underdense amorphous InGaZnO4 of density 5.53 g/cm³, In atom (neighbours O at 2.07, 2.09, 2.22, 2.32, 2.35 and 2.39 Å; nearest metal Ga at 2.91 Å; 3.73 Å from the defect) at interstitial H (charge 0; as H on metal; nearest metals Zn at 1.8 Å, Zn at 1.8 Å, Zn at 3.4 Å, Zn at 3.4 Å and Ga at 3.5 Å) / HSE06 on r2SCAN geometries (remark: a learned potential made the glass; this method's Ga and In couplings were 30 to 70% too small in two measured radicals; the isotropic part lacks core polarization; this form is never the stable one in HSE06) / ¹¹⁵In isotropic hyperfine coupling constant: -16.4 MHz / ¹¹⁵In hyperfine interaction along the principal axis of weakest coupling: -16.2 MHz / principal ¹¹⁵In hyperfine coupling constant of intermediate magnitude: -16.3 MHz / principal hyperfine parameter Aii of ¹¹⁵In (largest in magnitude): -16.8 MHz